Calculated properties

At the MS2 level, FeAl$_6$ (Cmcm, orthorhombic) shows a calculated band gap of 0.00 eV.

At the HSE06@PBE level, BiSbO4 (Cmmm) (+0.8% biaxial strain in the (001) plane) shows a calculated band gap of 1.92 eV.

According to LDA, In2GaYN4 (Pm) (at 6 GPa) has a calculated band gap of 0.73 eV.

According to PBE, Rb$_2$CdSnIBr$_5$ (Pmmm, orthorhombic) (on the lattice of Rb2PbSnIBr5) (remark: doubtful: so small a gap may close between the k-points) has a calculated band gap of 0.05 eV.

According to HSE06@PBE, ordered CdSe$_{0.5}$Te$_{0.5}$ (R3m, rhombohedral) has a calculated band gap of 0.85 eV.

According to HSE06, PbS (Fm$\bar{3}$m, cubic) (on the lattice of PbSe) has a calculated band gap of 1.21 eV. In the lab, unstrained PbS (Fm-3m) shows a band gap of 0.41 eV (direct).

According to PBE, Zr7NbC4 (R3m) (on the lattice of Ti7NbC4) has a calculated band gap of 0.00 eV.

At the PBE+D3(BJ) level, InLiO (P4/mmm, tetragonal) (-1.6% biaxial strain in the (110) plane) shows a calculated band gap of 0.00 eV.